DFT results

Q: What does DFT (PBEsol) give for monoclinic ordered Sn0.25Si0.75O2 (C2/m, #12) (under uniaxial strain of -2% in the [010] direction)?
A: The maximum distance from Si to its first-shell neighbors is 1.901 Å and the average transverse strain is 0.653 %.

Q: What does DFT (PBEsol) give for cubic rubidium trifluorozincate (+1.5% [110]/[001] shear strain)?
A: The theoretical Eg is 3.64 eV.

Q: What does rev-vdW-DF2 give for orthorhombic ordered Sn0.5Ge0.5O (Cmc21, #36) (under 1.5 GPa)?
A: The directional harmonic mean hole mass ⟨1/mh*⟩⁻¹ is 1.027 m0.

Q: What does DFT (PBEsol) give for orthorhombic InCuO (Cmme, #67)?
A: The mass per unit volume is 6.319 g/cm^3, the mean distance to the closest neighbouring atom is 1.992 Å, the length of lattice vector a is 5.945 Å, the b is 8.502 Å, the cell parameter along the c axis is 4.042 Å and the mean bond length between the In site and its 2 nearest neighbours is 2.337 Å.

Task: estimate the DFT (PBE) result for tetragonal ScCd2 (I41/amd, #141) (same cell size and shape as ScZn2).
Answer: mean distance to the closest neighbouring atom 2.837 Å and mean bond length between the Cd site and its 12 nearest neighbours 2.908 Å

Q: What does PBE+D2 give for trigonal ordered Ga0.625Al0.375Se (P3m1, #156)?
A: The theoretical smallest valence-to-conduction band gap at the same k-point is 1.224 eV.

Q: What does DFT (r2SCAN) give for orthorhombic ordered ZnS0.5Se0.5 (Pmn21, #31)?
A: The formation energy is -0.91 eV per atom.

Task: estimate the DFT (r2SCAN) result for Ga2Al2N2AsP (P2) (+1% biaxial strain in the (001) plane).
Answer: elastic strain energy 1.819 meV per atom and ⟨σ∥⟩ (tension positive) 1.839 GPa

Q: What does r²SCAN+rVV10 give for trigonal ordered MoS0.5Se1.5 (P-3m1, #164) (+1.5% biaxial strain in (0001), no Poisson relaxation)?
A: The electron band mass is 0.64 m0.

Q: What does DFT (PBEsol) give for hcp technetium (P63/mmc, #194)?
A: The mean density of states in a window of roughly ±0.2 eV centred on EF is 0.967 states/eV per atom, the avg. Fermi velocity vF is 5.172 10⁵ m/s and the Tm is 2471 K.
In the lab, it shows a melting point of 2200 °C.

Task: estimate the PET-OMat-S (machine-learned potential) result for trigonal Hg6S3SeTe2 (P3m1, #156).
Answer: mean atomic volume 30.9 Å3/atom

Q: What does DFT (PBEsol) give for A15 Ta3Au?
A: The mean density of states in a window of roughly ±0.2 eV centred on EF is 1.392 states/eV per atom.